Calculated properties

Formula & Theory & Remark & Result \\
\hline
P adatom on W(110) & r2SCAN+rVV10 & - & minimum adatom–W distance at the TS of the lowest-barrier hop 2.35 Å; perpendicular height at the transition state for the most favourable hop, referenced to the clean surface's highest atom 1.89 Å; q_Bader at the saddle point of the easiest hop -0.69 e; absolute Hirshfeld spin moment of the adatom at the saddle point of the easiest hop 0.00 μ_B \\
single Fe adatom on unpassivated W-terminated WC(0001) & r2SCAN+rVV10 & - & minimum adatom–W distance at the TS of the lowest-barrier hop 2.46 Å; perpendicular height at the transition state for the most favourable hop, referenced to the clean surface's highest atom 1.94 Å; q_Bader at the saddle point of the easiest hop 0.03 e; absolute Hirshfeld spin moment of the adatom at the saddle point of the easiest hop 3.01 μ_B \\
one W atom adsorbed on Al(111) containing 25 at.% W in the topmost layer & r2SCAN+rVV10 & the adatom is partly embedded, or the surface buckles under it; the added element's arrangement is assumed & distance to the closest W atom at the energetically most favorable site 2.37 Å; had at the global-minimum site (zero at the clean surface's outermost atom) 1.06 Å; magnitude of the Hirshfeld atomic spin population N↑ − N↓ of the adatom at the minimum-energy site 0.93 μ_B \\